Calculated properties

compound	symmetry	theory	remark	ρ_calc [g/cm³]	measured
hexagonal PuAl3	-	r2SCAN meta-GGA	-	7.01	density 6.894 g/cm³ (hexagonal, form stable below 1188 K, X-ray density)
titanium indium oxide (Ti9In3O2)	C2	r2SCAN meta-GGA	elastically unstable	6.10	-
Ba6Ca5	Immm	r2SCAN meta-GGA	-	2.72	-
dysprosium cobalt aluminum sulfide (Dy3CoAlS7)	P63	r2SCAN meta-GGA	-	5.44	-
AgBF4	Cmcm	r2SCAN meta-GGA	-	4.04	-
Ba2Pt3ZnSn4	P-4m2	r2SCAN meta-GGA	-	9.52	-
intermetallic TaAl4	I4/m	r2SCAN meta-GGA	elastically unstable	6.00	-
barium bismuth oxide (BaBiO3)	Imma	r2SCAN meta-GGA	-	7.90	BaBiO3 (orthorhombic): density 7.88 g/cm³
Ba2CuAsP	Pmmn	r2SCAN+rVV10	elastically unstable	5.17	-
intermetallic Hf5Al3	P63/mcm	r2SCAN meta-GGA	-	10	-
USeS	Pnma	r2SCAN meta-GGA	-	8.66	-
barium nickel cobalt sulfide (Ba4Ni3CoS8)	Amm2	r2SCAN meta-GGA	-	4.78	-
Pt2HfGe	Cmcm	r2SCAN meta-GGA	-	16	-
ZrP2O6F2	P-3m1	r2SCAN+rVV10	-	3.24	-
intermetallic AgGa2Sn	C2/c	r2SCAN meta-GGA	-	7.31	-
intermetallic Mg2Pd3Cu	P-3m1	r2SCAN meta-GGA	elastically unstable	8.16	-